Calculated properties

## aluminum nitride (space group P6_3mc), ordered alloy formed by replacing 1 out of every 8 Al atoms with Y, wurtzite, charge-neutral Al7YN8 supercell, space group P3m1, uniaxial tension along [0001], other stress components relaxed
r2SCAN meta-GGA results
Al-N bond length (most elongated bond of this type) under a tensile strain of 12.5%: 2.317 Å
Al-N bond length (most elongated bond of this type) under a tensile strain of 13.8%: 2.438 Å
Al-N bond length (most elongated bond of this type) under a tensile strain of 15%: 3.864 Å